## Co3 Rh1 Sc2 (P6$_{3}$/mmc)
DFT-r2SCAN results
g(E$_{F}$): 0.49 per eV per atom

## Ni8 Pt1 W2 (C2/m)
DFT-r2SCAN results
elastic tensor component C$_{44}$: 150 GPa
elastic tensor component C$_{55}$: 72.0 GPa
elastic tensor component C$_{66}$: 141 GPa
elastic tensor component C$_{15}$: -27.5 GPa
elastic tensor component C$_{25}$: -3.2 GPa
elastic tensor component C$_{35}$: 49.3 GPa